First-principles data

compound	space group	method	theoretical smallest direct gap [eV]
orthorhombic AlNbTe<sub>4</sub>	I222	rev-vdW-DF2	0.592
Al2Ga2PAs3	Pm	PBEsol+D3(BJ)	1.302